| Formula | System | Method | Remark | Result |
|---|---|---|---|---|
| m-Hf0.5Zr0.5O2 (011) slab in vacuum (P21/c, 8 cation layers) | ordering: alternating Hf/Zr planes, in-plane lattice: relaxed, areas: as cut, adsorbates: none | HSE06 on r2SCAN+rVV10 geometries | not checked against measurements; the k-mesh can miss a band edge | IP (average of both sides) 7.07 eV; EA (average of both surfaces) 1.73 eV; theoretical bandgap (counting any surface states) 5.34 eV |
| isolated neutral O–Hg atom pair | b = 0 trajectory on the lowest electronic state found, as a function of relative translational energy | scalar-relativistic r2SCAN | not checked against measurements | internuclear separation at closest approach for E = 1000 eV 0.4982 Å; internuclear separation at closest approach for E = 3000 eV 0.336 Å |